Q: What does GGA-PBEsol give for Ti_3 on the α-cristobalite SiO$_{2}$(101) surface, surface F concentration 4.9 nm⁻² (without surface reaction) (remark: the same calculation in r2SCAN+rVV10 missed its lab check; rests on an intact structure that is metastable against reacting with the surface; the flat form isn't level)?
A: The energy of the heaped or upright form less the flat-lying form is -0.01 eV.

Task: estimate the r²SCAN with semicore states result for a Ga atom (bonded to 4 O at 1.83 to 1.89 Å) (the lower in coupling of 2 such) in amorphous form of Ga$_{2}$O$_{3}$ (pristine structure from quench run 2) (remark: such values missed their lab check; a learned potential made the glass).
Answer: C_Q(⁷¹Ga) 12.7 MHz